DFT results

## Ti2Si3C5 (R3m, rhombohedral), -1.2% biaxial strain in the (0001) plane
r2SCAN results
lattice strain perpendicular to the (0001) planes: 0.588 %

## ordered W0.5Mo0.5S1.5Se0.5 (P3m1, trigonal), +1.6% biaxial strain in the (0001) plane
PBE+D3(BJ) results
lattice strain perpendicular to the (0001) planes: -0.534 %

## SnSi4C (P3m1, trigonal), +1.6% biaxial strain in the (0001) plane
r2SCAN results
lattice strain perpendicular to the (0001) planes: -0.607 %

## ordered Sn0.1Ge0.1Si0.8 (R3m, rhombohedral), +1.5% biaxial strain in the (0001) plane
PBE results
lattice strain perpendicular to the (0001) planes: -0.559 %